Computed values

Q: What does RPBE give for diffusion of the interstitial F along the (114)[1-10] symmetric tilt grain boundary in C11b WSi2 (remark: not checked against measurements; some host atoms leave their sites in the lowest form)?
A: The segregation energy from the same defect in bulk WSi2 (negative if bound) is -3.29 eV.